DFT results

Crystal & Space group & Case & Method & Remark & Result \\
\hline
TiB2 & P6/mmm & Cu on B's site & RPBE on r2SCAN geometries & not checked against measurements; may not be converged with the cell's size & heat of solution of copper (references: bulk Cu and bulk B) 3.59 eV \\
interstitial Ge in amorphous Ru$_{50}$Ta$_{50}$ & - & relaxed from the largest voids, site-averaged & r²SCAN & not checked against measurements; a learned potential made the glass & solution energy with bulk germanium as the reference state -0.38 eV; transition-state solution energy for the easiest hop, relative to bulk germanium 0.94 eV \\